Calculated properties

At the hybrid DFT (HSE06) level, Ta2RuNiSn2 in I-42d, #122 shows a volume per atom of 18.5 Å^3/atom.